DFT results

* Fe5Ru4Si3 (Imm2): HISS V/N 12 Å³/atom
* Sc4PtAuAg6 (I4mm): r2SCAN bulk elastic modulus 108 GPa
* La2Ni2Au (Cmmm), -2.4% biaxial strain in the (001) plane: MACE-MPA-0 (machine-learned potential) V/N 21 Å³/atom
* KYFeCl6 (P312): r2SCAN heat of formation -2.0 eV per atom
* Fr3HI2 (P-3m1): PBEsol V/N 50 Å³/atom
* Rb2GeClBr5 (I4mm), +2.4% biaxial strain in the (001) plane: PBEsol (remark: doubtful) hole conductivity effective mass (directional harmonic mean) 1.097 m₀
* C5H4N2O3Te2 (P-1): LDA effective mass of electrons 1.57 m₀
* ReCo3 (P63/mmc): LDA+SOC (remark: doubtful) density of states N(E) averaged over approximately EF ± 0.2 eV 1.231 states/eV per atom